{"compound": "tetragonal NiCu2Al", "space_group": "I-4m2, no. 119", "method": "HSE06", "remark": "doubtful: it includes the strain energy of another functional's geometry", "enthalpy of formation [eV per atom]": -0.27}
{"compound": "orthorhombic CdVO3(100) slab", "space_group": "Pnma, no. 62", "system": "7.1 Å film", "method": "r²SCAN", "net magnetic moment μ [μB per atom]": 0.20}
{"compound": "monoclinic PtPd2Ag6", "space_group": "C2/m, no. 12", "method": "vdW-DF3-opt2", "calculated band gap [eV]": 0.00}
{"compound": "tetragonal Ca2Cu3ZnGa4", "space_group": "P-4m2, no. 115", "system": "aluminum atom occupying a gallium lattice site (site 3 of 3), 1 in 16", "method": "optB88-vdW", "density of states within about 0.4 eV of the Fermi energy [states/eV per atom]": 0.419}
{"compound": "monoclinic In6P3AsSb2", "space_group": "Pm, no. 6", "system": "neutral vacant phosphorus site (site 3 of 3), 24-atom cell", "method": "r²SCAN", "mean outward NN displacement Δr around the defect [angstrom]": -0.119, "maximum host-atom displacement Δr_max [angstrom]": 0.697}
{"compound": "hexagonal TaW2MoSe8", "space_group": "P-6m2, no. 187", "system": "neutral vacant tungsten site, 36-atom cell", "method": "HSE06", "density of states within about 0.4 eV of the Fermi energy [states/eV per atom]": 0.340}
{"compound": "tetragonal CsKS", "space_group": "P4/nmm, no. 129", "system": "neutral vacant potassium site, 24-atom cell, from the pure elements", "method": "vdW-DF-C09", "remark": "doubtful: it includes the strain energy of another functional's geometry", "defect formation enthalpy ΔHf [eV]": 2.90}
{"compound": "rhombohedral MnPt2Sn4", "space_group": "R-3m, no. 166", "method": "HSE06", "net magnetic moment μ [μB per atom]": 0.59}
{"compound": "triclinic Bi2CN17", "space_group": "P1, no. 1", "system": "middle pair", "method": "HSE06+D3(BJ)", "remark": "doubtful: it includes the strain energy of another functional's geometry", "pair interaction energy (negative = attractive) [eV]": -0.830}
{"compound": "monoclinic ZnMoO4", "space_group": "C2/m, no. 12", "system": "fluorine atom occupying an oxygen lattice site (site 3 of 5), 1 in 16", "method": "PBEsol+DMFT", "largest lasting magnetic moment of any d shell in the paramagnetic regime [μB]": 0.807, "maximum short-time (τ = 0) d-shell moment [μB]": 1.629}
{"compound": "Co5Ni2", "system": "thin (001)-oriented layer, about 11 Å thick ({210} on the underlying cubic axes), with Fe for the outermost Co", "method": "HISS", "calculated band gap [eV]": 0.00}
{"compound": "Au4Ag2Li2Cd", "space_group": "C2/m", "method": "PBEsol", "density of states within about 0.4 eV of the Fermi energy [states/eV per atom]": 0.262, "mixing energy relative to Au4Ag2Li3 and Au4Ag2Cd3 in the C2/m structure [meV per atom]": -12.22}
{"compound": "orthorhombic Sc2S2BrI", "space_group": "Pmm2, no. 25", "system": "tellurium atom occupying a bromine lattice site, 1 in 4", "method": "B1WC", "calculated HOMO-LUMO gap [eV]": 1.253, "total magnetic moment per cell [μB]": 1, "highest spin magnetic moment among all atomic sites [μB]": 0.542}
{"compound": "monoclinic BaSr4O5(010) slab", "space_group": "C2/m, no. 12", "system": "3.7 Å film", "method": "HSE06", "conduction band minimum below the vacuum level [eV]": 1.02}
{"compound": "hexagonal Y3PtAl3Ge2(10-10) slab", "space_group": "P-62m, no. 189", "system": "12.0 Å film", "method": "HSE06", "calculated band gap [eV]": 0.00}
{"compound": "LaSbO4", "space_group": "C2/c", "system": "F substituting for O (4-fold site), 1 in 16", "method": "PBEsol", "lattice constant a [angstrom]": 7.300, "lattice parameter b [angstrom]": 11.45, "cell length c [angstrom]": 5.173, "average nearest-neighbor distance at the 2-coordinate dopant site [angstrom]": 2.378, "relative change in volume per atom [%]": 2.663}